When V2Ru3Ir3 in R-3m (strained +3.6% in shear between [0001] and [11-20]) is calculated with HSE12s (remark: doubtful: the k-mesh, or the interpolation on it, may be too coarse), the density of states within about 0.2 eV of the Fermi energy is 0.648 states/eV per atom.
When Y3PdIn5 in P-62m (-1.5% strain applied along the [1-100] axis) is calculated with r2SCAN+SOC, the density of states within about 0.2 eV of the Fermi energy is 0.283 states/eV per atom, the ΔE vs. the undeformed cell is 1.732 meV per atom and the longitudinal stress in uniaxial tension (+) or compression (−) is -1.612 GPa.